Computed values

At the DFT (LDA) level, YRhH₆ (space group R3̄m) shows an electron effective mass m* of 0.49 m_e. At the mBJ level, K₂SiGeH₆ (space group Pm) shows an electron effective mass m* of 0.86 m_e. At the hybrid DFT (HSE06) level, BeGaAlSe₄ (space group I4̄) shows an electron effective mass m* of 0.21 m_e. According to r2SCAN+D4, Ca2AgInTe4 (space group I-42m) has an electron effective mass m* of 0.22 m_e. At the DFT (r2SCAN) level, Mg₃GeC₂N₆ (space group C2/m) shows an electron effective mass m* of 0.67 m_e. According to DFT-PBEsol, Sr3La2O5Te (space group P4/mmm) has an electron effective mass m* of 0.30 m_e. At the mBEEF level, LiLaSTe (space group P3m1) shows an electron effective mass m* of 1.59 m_e. At the DFT (LDA) level, BeCdSn₂P₄ (space group I4̄) (remark: doubtful) shows an electron effective mass m* of 0.09 m_e. At the DFT-PBEsol level, titanium orthosilicate (space group I4̄) (remark: doubtful) shows an electron effective mass m* of 3.62 m_e. According to DFT-PBEsol, ZnIn₄P₄S (space group R3m) has an electron effective mass m* of 0.06 m_e. At the DFT (r2SCAN) level, Ga₆AlP₅As₂ (space group R3m) (remark: doubtful) shows an electron effective mass m* of 0.29 m_e. According to TASK, lanthanum fluoride selenide (space group P6̄m2) has an electron effective mass m* of 0.45 m_e. According to LAK, Rb₂PoI₆ (space group I4/m) has an electron effective mass m* of 0.54 m_e. According to DFT-PBEsol, SrCaS2 (space group R-3m) has an electron effective mass m* of 0.40 m_e. According to rSCAN, Al₄P₃As (space group P3m1) has an electron effective mass m* of 0.34 m_e. According to HSE03, KNa₂TlBr₂Cl₂ (space group P2/m) has an electron effective mass m* of 0.76 m_e. At the DFT-PBEsol level, Ba₃Sr₃P₃ICl₂ (space group Cm) (remark: doubtful) shows an electron effective mass m* of 0.46 m_e. At the r2SCAN+rVV10 level, CaGaInS₄ (space group P4/nbm) shows an electron effective mass m* of 0.41 m_e. At the HISS+SOC level, RbCsAg₃AuAs₂ (space group Cm) shows an electron effective mass m* of 0.31 m_e. At the TASK level, InGaS₂ (space group P2₁/m) shows an electron effective mass m* of 0.62 m_e. At the r2SCAN+D3(BJ)-ATM level, SrMgO2 (space group P4/mmm) shows an electron effective mass m* of 0.31 m_e. According to DFT-PBEsol, YSc2InN4 (space group R3m) has an electron effective mass m* of 0.40 m_e. According to HSE06+D3(BJ), In₃GaSe₃S (space group R3m) has an electron effective mass m* of 0.13 m_e. At the DFT (LDA) level, Ca₅S₄Se (space group C2/m) (remark: doubtful) shows an electron effective mass m* of 0.36 m_e. According to DFT (r2SCAN), Mg₂Pb₂SSe₃ (space group P3m1) has an electron effective mass m* of 0.45 m_e. At the r2SCAN+SOC level, K₃Sc₂AlSb₃H₃ (space group R3) (remark: doubtful) shows an electron effective mass m* of 1.15 m_e. According to DFT-PBEsol, Li₂Ba₂ZrSe₄S (space group Cm) has an electron effective mass m* of 0.47 m_e. At the DFT (r2SCAN) level, Ga₂BP₃ (space group P3m1) (remark: doubtful) shows an electron effective mass m* of 0.38 m_e. At the DFT (LDA) level, KNa₂SbO₄ (space group I4̄2m) shows an electron effective mass m* of 0.46 m_e. At the DFT (r2SCAN) level, Al₃InPAsSb₂ (space group Cm) shows an electron effective mass m* of 0.17 m_e. At the DFT-PBEsol level, LiSc2O3H (space group Immm) shows an electron effective mass m* of 0.70 m_e. At the DFT-PBEsol level, Na2LiInBr2Cl4 (space group P1) shows an electron effective mass m* of 0.70 m_e.